Simulation summary

SrMgIn2O5 (P21/m) by DFT-r2SCAN → volume 13 Å³ per atom
GeNi<sub>2</sub>Te<sub>5</sub> (#166) by r2SCAN+rVV10 → volume 24 Å³ per atom